Computed values

Calculations on the reaction cyclo[CCCHCHCH]* → CCHCHCHC* on Si-terminated ZrSi2(021) (axes c < a < b) with RPBE//rev-vdW-DF2 (remark: the saddle has no imaginary mode on a rigid slab) yield a barrier height from the adsorbed reactant to the transition state of 1.13 eV.

Calculations on a surface Zr atom (bonded to 6 N; 2.3 Å below the surface's top heavy atom; one of 13 alike) of bare ZrN(100) surface with r2SCAN on r2SCAN+rVV10 geometries yield a ground-state QTAIM charge of Zr of 1.90 e and a Zr Bader charge (core-hole state, incl. hole charge) of 1.51 e.